Simulation summary

Calculations on tetragonal MoIr5Al4 in P4/mmm with PET-MAD-S 1.6 (machine-learned potential) yield a formation energy per atom of -0.85 eV atom⁻¹.
With PET-MAD-S 1.6+D3(BJ) (machine-learned potential), we obtain for a free-standing 2D crystal of monoclinic ZrPtSe4 in C2/m (number of layers: 1) a formation energy per atom of -0.90 eV atom⁻¹.
Calculations on tetragonal dizinc titanate with SCAN+rVV10 (remark: doubtful: it includes the strain energy of another functional's geometry) yield a formation energy per atom of -2.44 eV atom⁻¹. When it is measured, the formation enthalpy is -1649.8 kJ/mol (tetragonal, 298 K).
Calculations on monoclinic Nb8Ni3Pt in C2/m with optPBE-vdW yield a formation energy per atom of -0.20 eV atom⁻¹.
Calculations on rhombohedral KLaS2 (potassium lanthanum sulfide) in R-3m with GGA-PBEsol yield a formation energy per atom of -1.93 eV atom⁻¹.
Calculations on monoclinic Mn2CoNi12 in C2/m with vdW-DF2 yield a formation energy per atom of 0.01 eV atom⁻¹.
With WC, we obtain for monoclinic BaSr2Au3O6 in C2/m a formation energy per atom of -1.47 eV atom⁻¹.
Calculations on tetragonal MgPt4Ni4 in I4/mmm with DFT-LDA (remark: doubtful: it includes the strain energy of another functional's geometry) yield a formation energy per atom of -0.18 eV atom⁻¹.